First-principles data

| crystal | symmetry | case | functional | result |
|---|---|---|---|---|
| LaSbO$_{4}$ | Pbcn | - | DFT (PBEsol) | V/N 15.0 A^3/atom |
| Nb$_{2}$O$_{5}$ | Pmmn | (010)-oriented surface, 12.9 Å film | r2SCAN meta-GGA | avg. NN distance r$_{NN}$ 1.858 Å; film thickness measured between the outermost atomic centers 11.01 Å; shortest interatomic distance d$_{min}$ 1.775 Å |
| ordered Ge$_{1.5}$Si$_{1.5}$N$_{4}$ | R3 | indium atom occupying a silicon lattice site, 1 in 6 | DFT (PBEsol) | calculated largest eigenvalue gap in the neighborhood of the Fermi level 2.384 eV; calculated HOMO-LUMO energy gap ΔE$_{HL}$ 0.000 eV |
| CdSnHg2S4 | P4/mmm | - | DFT (PBEsol) | V/N 20.9 A^3/atom |